Al on the Ga site (Al(Ga)) (12-fold site) in Zr3IrGa5 intermetallic (space group No. 157) (1 out of 15) was studied in BEEF-vdW (remark: doubtful: it includes the strain energy of another functional's geometry), where its substitutional energy equals -0.37 eV. Within r2SCAN, B on the Al site (B(Al)) (site 1 of 2) in indium aluminum arsenide (InAl2As3) (space group No. 9) (1 out of 12) is found to have a substitutional energy of 2.27 eV. O substituting for N (next to 1 Si) in HfGe4SiN8 (space group R3m) (1 in 32) was studied in r2SCAN+D3(BJ)-ATM, where its substitutional energy equals -1.93 eV. Pb on the In site (Pb(In)) (site 1 of 3) in copper indium aluminum selenide (Cu4In3AlSe8) (space group No. 1) (1 out of 6) was studied in LDA (remark: doubtful: it includes the strain energy of another functional's geometry), where its substitutional energy equals 1.12 eV. Within PBEsol, Se on the S site (Se(S)) (site 1 of 2) in Sc4SiS3 (space group No. 139) (1 out of 12) is found to have a substitutional energy of 0.67 eV. Within vdW-DF3-opt1, As substituting for Si in SrRhGeSi2 (space group I4mm) (1 in 10) (remark: doubtful: it includes the strain energy of another functional's geometry) is found to have a substitutional energy of -0.14 eV. Within OFR2, Co on the Rh site (Co(Rh)) in yttrium rhodium aluminum germanide (YRhAl4Ge2) (space group No. 166) (1 out of 4) (remark: doubtful: it includes the strain energy of another functional's geometry) is found to have a substitutional energy of 1.14 eV. Within SevenNet-0 (machine-learned potential), Ge on the Si site (Ge(Si)) in niobium zinc silicide (Nb4ZnSi) (space group No. 124) (1 out of 4) is found to have a substitutional energy of 0.70 eV.